Calculated properties

HSE06 + spin-orbit coupling gives conduction-band electrons in silver copper indium telluride AgCu$_3$In$_4$Te$_8$ [P1, No. 1] a thermopower at 900 K for a doping level of 1e+18 cm⁻³ of -346 μV K⁻¹, a thermopower at 900 K for a doping level of 1e+19 cm⁻³ of -189 μV K⁻¹ and a thermopower at 900 K for a doping level of 1e+20 cm⁻³ of -128 μV K⁻¹.